Ti2NbN3 (Immm) by AM05 => density of states within about 0.2 eV of the Fermi level 0.400 states/eV per atom